Computed values

an isolated pair of neutral Te and Tl atoms, lowest electronic state found, positive if the Tl end is positive by scalar-relativistic r²SCAN -> μ(R = 1.5 Å) -0.09 D, μ(R = 1.6 Å) 0.16 D, μ(R = 1.8 Å) 0.67 D, μ(R = 2 Å) 1.27 D, μ(R = 2.2 Å) 1.95 D, μ(R = 2.4 Å) 2.68 D
isolated neutral Sc–Br diatomic system, lowest state found, positive when the dipole vector (− to +) points toward Br by scalar-relativistic r²SCAN -> μ(R = 1.2 Å) 0.63 D, μ(R = 1.3 Å) 0.05 D, μ(R = 1.4 Å) -0.93 D, μ(R = 1.5 Å) -1.14 D, μ(R = 1.6 Å) -1.12 D, μ(R = 1.8 Å) -1.02 D